Simulation summary

When Sn solute at the Σ5(310)[001] STGB in fcc Rh (most open Rh substitutional site, solute coverage 1/0.91 nm⁻²) is calculated with r²SCAN (remark: this method missed its lab check), the solute segregation energy, referenced to a substitutional site in bulk Rh (negative values favour segregation) is -0.52 eV.